tetragonal (P42/nmc) Hf0.25Zr0.75O2 with Y on 6.25% of the cation sites and compensating vacancies on 1.56% of the O sites, stress-free, one quasi-random Zr23Hf7Y2O63 cell / DFT-PBEsol (remark: the same calculation in r2SCAN+rVV10 missed its lab check) / orientationally averaged static dielectric constant, clamped cell 47.3 / lowest principal low-frequency permittivity at constant strain, electronic plus ionic 22.4 / intermediate principal value of the clamped static dielectric tensor 57.0 / largest eigenvalue of the static dielectric tensor at fixed strain 62.6
rutile TiO2 with 1 Er for Ti and 1 F for O in 8 formula units, lowest arrangement found, stress-free, space group Cm, the ideal rutile cell's axes a ≤ b, single domain at 0 K and fixed strain / DFT (LDA) (remark: the same calculation in r2SCAN+rVV10 missed its lab check; functionals disagree on how polar it is; the cell is polar, so this may be a frozen ferroelectric's response; undoped rutile TiO2 comes out much too soft) / mean zero-frequency dielectric permittivity ε(0) 71.9 / a-axis static dielectric constant 74.8 / total (electronic + ionic) dielectric constant along b 74.8 / c-axis static κ 66.0
ZrO2 (polar orthorhombic, No. 29) doped with Ba and Ta on 6.25% and 12.5% of the cation sites respectively, stress-free, one quasi-random Zr26Ta4Ba2O64 cell / DFT (LDA) / orientationally averaged static dielectric constant, clamped cell 26.4 / static dielectric constant along the long a axis at fixed strain 23.5 / static dielectric constant along b at fixed strain 29.0 / low-frequency dielectric constant along [001], the polar axis, at constant strain 26.5
polar orthorhombic (Pca21) Hf0.5Zr0.5O2 with Gd on 6.25% of the cation sites, Ti on 3.12% of the cation sites and compensating vacancies on 1.56% of the O sites, stress-free, one quasi-random Zr15Hf14Gd2TiO63 cell / DFT (r2SCAN) / orientationally averaged static dielectric constant, clamped cell 25.9 / static dielectric constant along the long a axis at fixed strain 21.2 / static dielectric constant along b at fixed strain 26.6 / low-frequency dielectric constant along [001], the polar axis, at constant strain 30.1
N-substituted t-phase HfO2 (space group P42/nmc), 3.12% of anion sites N, 1.56% of O sites vacant for charge compensation, clamped to the polar phase's (001) plane at -2% biaxial strain, in its own lowest orientation, Hf32O61N2 cell / r2SCAN+rVV10 (remark: this method missed its lab check; the tetragonal cell is distorted, and is tetragonal only on average) / orientationally averaged static dielectric constant, clamped cell 33.9 / out-of-plane static dielectric constant at fixed strain, with the fourfold axis along the film normal 19.1 / lowest principal low-frequency permittivity at constant strain, electronic plus ionic 19.1 / intermediate principal value of the clamped static dielectric tensor 35.9 / largest eigenvalue of the static dielectric tensor at fixed strain 46.9
tetragonal (P42/nmc) Hf0.75Zr0.25O2 with Si on 3.12% of the cation sites, stress-free, one quasi-random Hf23Zr8SiO64 cell / DFT (LDA) (remark: the same calculation in r2SCAN+rVV10 missed its lab check; functionals disagree widely) / orientationally averaged static dielectric constant, clamped cell 41.9 / lowest principal low-frequency permittivity at constant strain, electronic plus ionic 21.1 / intermediate principal value of the clamped static dielectric tensor 51.4 / largest eigenvalue of the static dielectric tensor at fixed strain 53.2
Al-doped ferroelectric ZrO2 (Pca21, 6.25% cation substitution, 1.56% of O sites vacant for charge compensation) with dopants filling adjacent (001) cation planes one after another, stress-free, Zr30Al2O63 cell / DFT-PBEsol / orientationally averaged static dielectric constant, clamped cell 26.4 / static dielectric constant along the long a axis at fixed strain 22.1 / static dielectric constant along b at fixed strain 28.4 / low-frequency dielectric constant along [001], the polar axis, at constant strain 28.7
rutile-type TiO2 incorporating 1 Zn on the Ti sublattice and 1 Zn in the interstices per 16 formula units, lowest arrangement found, stress-free, space group Cm, the ideal rutile cell's axes a ≤ b, single domain at 0 K and fixed strain / DFT (LDA) (remark: the same calculation in r2SCAN+rVV10 missed its lab check; the rutile cell can't hold a distortion that may lower it; undoped rutile TiO2 comes out much too soft) / mean zero-frequency dielectric permittivity ε(0) 116 / a-axis static dielectric constant 94.8 / total (electronic + ionic) dielectric constant along b 103 / c-axis static κ 151
CaTiO3–CaZrO3 perovskite superlattice with (111) orientation, 2 and 2 cation planes in turn, stress-free, space group Pc, pseudocubic axes a ≤ b ≤ c, single domain at 0 K and fixed strain / DFT (LDA) (remark: the same calculation in r2SCAN+rVV10 missed its lab check; r2SCAN+rVV10 overestimates undoped CaTiO3's permittivity) / mean zero-frequency dielectric permittivity ε(0) 65.7 / static dielectric constant along the stacking direction 59.0 / a-axis static dielectric constant 73.9 / total (electronic + ionic) dielectric constant along b 61.5 / c-axis static κ 61.5
ZrO2:Ge,Ti (6.25 and 6.25 cat%, respectively) in the monoclinic P21/c phase, stress-free, one quasi-random Zr28Ge2Ti2O64 cell / DFT (LDA) / orientationally averaged static dielectric constant, clamped cell 21.1 / lowest principal low-frequency permittivity at constant strain, electronic plus ionic 17.3 / intermediate principal value of the clamped static dielectric tensor 21.8 / largest eigenvalue of the static dielectric tensor at fixed strain 24.2
(Mg, Ta) co-doped SrZrO3 perovskite (1 Mg and 2 Ta on Zr sites per 8 f.u.), lowest arrangement found, stress-free, space group P-1, pseudocubic axes a ≤ b ≤ c, single domain at 0 K and fixed strain / r2SCAN+rVV10 with PBEsol's Born charges and ε∞ (remark: this method missed its lab check) / mean zero-frequency dielectric permittivity ε(0) 37.5 / a-axis static dielectric constant 37.5 / total (electronic + ionic) dielectric constant along b 39.2 / c-axis static κ 35.8
tetragonal ZrO2 (P42/nmc) with cation sites 3.12% occupied by Mg and O sites 1.56% vacant for compensation and 1.56% vacant uncompensated, stress-free, one quasi-random Zr31MgO62 cell / DFT-PBEsol (remark: the same calculation in r2SCAN+rVV10 missed its lab check) / orientationally averaged static dielectric constant, clamped cell 48.0 / lowest principal low-frequency permittivity at constant strain, electronic plus ionic 21.1 / intermediate principal value of the clamped static dielectric tensor 61.3 / largest eigenvalue of the static dielectric tensor at fixed strain 61.5
tetragonal (P42/nmc) ZrO2 with Y on 6.25% of the cation sites and H on 3.12% of the anion sites, stress-free, one quasi-random Zr30Y2O62H2 cell / r2SCAN+rVV10 (remark: this method missed its lab check) / orientationally averaged static dielectric constant, clamped cell 44.1 / lowest principal low-frequency permittivity at constant strain, electronic plus ionic 19.4 / intermediate principal value of the clamped static dielectric tensor 54.9 / largest eigenvalue of the static dielectric tensor at fixed strain 57.9
HfO2 (polar orthorhombic, No. 29) doped with Si and Sn on 6.25% and 6.25% of the cation sites respectively, stress-free, one quasi-random Hf28Si2Sn2O64 cell / r2SCAN+rVV10 (remark: the polar phase is strongly distorted) / orientationally averaged static dielectric constant, clamped cell 24.5 / static dielectric constant along the long a axis at fixed strain 17.0 / static dielectric constant along b at fixed strain 25.7 / low-frequency dielectric constant along [001], the polar axis, at constant strain 30.8
polar o-HfO2 with 6.25% of the cations replaced by Y, placed by filling adjacent cation planes normal to its b axis in turn, and 1.56% of the O sites vacant for compensation, stress-free, Hf30Y2O63 cell / r2SCAN+rVV10 / orientationally averaged static dielectric constant, clamped cell 21.3 / static dielectric constant along the long a axis at fixed strain 18.8 / static dielectric constant along b at fixed strain 22.4 / low-frequency dielectric constant along [001], the polar axis, at constant strain 22.7
polar Pca2₁ phase of Hf0.5Zr0.5O2 with 6.25 cat.% Sr and compensating vacancies on 3.12% of O sites, (001) film at +2% biaxial strain, one quasi-random Hf15Zr15Sr2O62 cell / DFT (LDA) (remark: not checked against measurements) / orientationally averaged static dielectric constant, clamped cell 25.0 / static relative permittivity εr along the film normal at constant strain 26.1 / ε∞ (mean) 5.19 / static dielectric constant along the long a axis at fixed strain 22.3 / static dielectric constant along b at fixed strain 26.6 / low-frequency dielectric constant along [001], the polar axis, at constant strain 26.1
cation–anion codoped Pca2₁ Hf0.5Zr0.5O2 (La on 3.12% of cation sites, H on 1.56% of anion sites), stress-free, one quasi-random Zr16Hf15LaO63H cell / hybrid DFT (HSE06) / orientationally averaged static dielectric constant, clamped cell 23.0 / static dielectric constant along the long a axis at fixed strain 19.9 / static dielectric constant along b at fixed strain 24.7 / low-frequency dielectric constant along [001], the polar axis, at constant strain 24.3
Mg-doped, O-deficient Pca2_1 ZrO2 with Mg on 3.12% of cation sites and O vacancies on 1.56% (charge-compensating) plus 3.12% (uncompensated) of the O sites, stress-free, one quasi-random Zr31MgO61 cell / DFT (LDA) (remark: not checked against measurements) / orientationally averaged static dielectric constant, clamped cell 26.7 / ε∞ (mean) 5.89 / static dielectric constant along the long a axis at fixed strain 21.9 / static dielectric constant along b at fixed strain 27.7 / low-frequency dielectric constant along [001], the polar axis, at constant strain 30.4
Hf0.5Zr0.5O2:Ca,W (3.12 and 3.12 cat%, respectively) in the monoclinic P21/c phase, stress-free, one quasi-random Hf15Zr15CaWO64 cell / DFT (LDA) / orientationally averaged static dielectric constant, clamped cell 19.0 / lowest principal low-frequency permittivity at constant strain, electronic plus ionic 15.4 / intermediate principal value of the clamped static dielectric tensor 19.8 / largest eigenvalue of the static dielectric tensor at fixed strain 21.7
Ge/Ce co-doped tetragonal Hf0.5Zr0.5O2 (P42/nmc) with 6.25% Ge and 6.25% Ce on the cation sites, stress-free, one quasi-random Hf14Zr14Ge2Ce2O64 cell / DFT (LDA) (remark: the same calculation in r2SCAN+rVV10 missed its lab check; functionals disagree widely) / orientationally averaged static dielectric constant, clamped cell 31.7 / lowest principal low-frequency permittivity at constant strain, electronic plus ionic 28.4 / intermediate principal value of the clamped static dielectric tensor 30.3 / largest eigenvalue of the static dielectric tensor at fixed strain 36.4
monoclinic (P21/c) Hf0.5Zr0.5O2 with Sr on 3.12% of the cation sites and Ta on 6.25% of the cation sites, stress-free, one quasi-random Zr15Hf14Ta2SrO64 cell / DFT (LDA) / orientationally averaged static dielectric constant, clamped cell 19.1 / lowest principal low-frequency permittivity at constant strain, electronic plus ionic 15.3 / intermediate principal value of the clamped static dielectric tensor 20.0 / largest eigenvalue of the static dielectric tensor at fixed strain 22.0
La/W co-doped tetragonal Hf0.5Zr0.5O2 (P42/nmc) with 6.25% La and 3.12% W on the cation sites, stress-free, one quasi-random Zr15Hf14La2WO64 cell / r2SCAN+rVV10 (remark: this method missed its lab check) / orientationally averaged static dielectric constant, clamped cell 40.0 / lowest principal low-frequency permittivity at constant strain, electronic plus ionic 23.4 / intermediate principal value of the clamped static dielectric tensor 45.4 / largest eigenvalue of the static dielectric tensor at fixed strain 51.2
NaCl-type ZnO with 4 Be substituted for Zn per 16 formula units, one quasi-random cell, stress-free, space group P1, pseudocubic axes a ≤ b ≤ c, single domain at 0 K and fixed strain / DFT-PBEsol (remark: the same calculation in r2SCAN+rVV10 missed its lab check; the rock-salt cell is probably only metastable; the rock-salt cell is far from its ideal form; functionals give different forms of the rock-salt cell) / mean zero-frequency dielectric permittivity ε(0) 17.0 / a-axis static dielectric constant 15.9 / total (electronic + ionic) dielectric constant along b 15.3 / c-axis static κ 19.8
P21/c-phase Hf0.5Zr0.5O2 with 12.5% of the cation sites taken by Gd and 6.25% of the anion sites taken by F, stress-free, one quasi-random Hf14Zr14Gd4O60F4 cell / DFT-PBEsol / orientationally averaged static dielectric constant, clamped cell 18.7 / lowest principal low-frequency permittivity at constant strain, electronic plus ionic 15.8 / intermediate principal value of the clamped static dielectric tensor 19.6 / largest eigenvalue of the static dielectric tensor at fixed strain 20.7
HfO2:Al,P (3.12 and 3.12 cat%, respectively) in the monoclinic P21/c phase, stress-free, one quasi-random Hf30AlPO64 cell / DFT (LDA) / orientationally averaged static dielectric constant, clamped cell 17.5 / lowest principal low-frequency permittivity at constant strain, electronic plus ionic 14.9 / intermediate principal value of the clamped static dielectric tensor 18.2 / largest eigenvalue of the static dielectric tensor at fixed strain 19.6
perovskite modification of LaLuO3, (110) film at -2% biaxial strain, space group Pnma, pseudocubic axes a ≤ b, single domain at 0 K and fixed strain / r2SCAN+rVV10 with PBEsol's Born charges and ε∞ (remark: not checked against measurements) / mean zero-frequency dielectric permittivity ε(0) 27.1 / zero-frequency dielectric constant for E ⊥ film plane 25.3 / a-axis static dielectric constant 26.5 / total (electronic + ionic) dielectric constant along b 26.5 / c-axis static κ 28.2
polar Pca2₁ phase of Hf0.75Zr0.25O2 with 6.25 cat.% Si, stress-free, one quasi-random Hf23Zr7Si2O64 cell / r2SCAN+rVV10 / orientationally averaged static dielectric constant, clamped cell 24.6 / static dielectric constant along the long a axis at fixed strain 18.9 / static dielectric constant along b at fixed strain 26.9 / low-frequency dielectric constant along [001], the polar axis, at constant strain 28.0
ZrO2:Ba,Mo (3.12 and 3.12 cat%, respectively) in the monoclinic P21/c phase, stress-free, one quasi-random Zr30BaMoO64 cell / r2SCAN+rVV10 / orientationally averaged static dielectric constant, clamped cell 21.5 / lowest principal low-frequency permittivity at constant strain, electronic plus ionic 17.5 / intermediate principal value of the clamped static dielectric tensor 22.7 / largest eigenvalue of the static dielectric tensor at fixed strain 24.4
monoclinic P21/c ZrO2 with 18.8% cation-site Ho doping and 4.69% of O sites vacant for charge compensation, stress-free, one quasi-random Zr26Ho6O61 cell / DFT (r2SCAN) / orientationally averaged static dielectric constant, clamped cell 19.1 / lowest principal low-frequency permittivity at constant strain, electronic plus ionic 16.9 / intermediate principal value of the clamped static dielectric tensor 19.7 / largest eigenvalue of the static dielectric tensor at fixed strain 20.8
perovskite BaTiO3 supercell of 8 formula units with 1 Ti replaced by Sc and 1 H added interstitially, lowest arrangement found, stress-free, space group P1, pseudocubic axes a ≤ b ≤ c, single domain at 0 K and fixed strain / r2SCAN+rVV10 with PBEsol's Born charges and ε∞ (remark: this method missed its lab check; functionals disagree over twofold along one direction; the cell is polar, so this may be a frozen ferroelectric's response) / mean zero-frequency dielectric permittivity ε(0) 44.1 / a-axis static dielectric constant 60.6 / total (electronic + ionic) dielectric constant along b 42.2 / c-axis static κ 29.4
Y/V co-doped tetragonal HfO2 (P42/nmc) with 9.38% Y and 9.38% V on the cation sites, stress-free, one quasi-random Hf26Y3V3O64 cell / DFT (LDA) (remark: the same calculation in r2SCAN+rVV10 missed its lab check; the cell is held, and may deform if free) / orientationally averaged static dielectric constant, clamped cell 36.1 / lowest principal low-frequency permittivity at constant strain, electronic plus ionic 24.1 / intermediate principal value of the clamped static dielectric tensor 36.8 / largest eigenvalue of the static dielectric tensor at fixed strain 47.4
perovskite BaTiO3 with 2 N for O and 1 O vacancy in 8 formula units, lowest arrangement found, stress-free, space group P1, pseudocubic axes a ≤ b ≤ c, single domain at 0 K and fixed strain / r2SCAN+rVV10 with PBEsol's Born charges and ε∞ (remark: this method missed its lab check; functionals disagree over twofold along one direction; the cell is polar, so this may be a frozen ferroelectric's response) / mean zero-frequency dielectric permittivity ε(0) 87.8 / a-axis static dielectric constant 190 / total (electronic + ionic) dielectric constant along b 39.9 / c-axis static κ 33.3